DFT results

Rb2LaBiTe3S in Pm; r2SCAN meta-GGA (remark: doubtful); CBM effective mass 0.33 m_0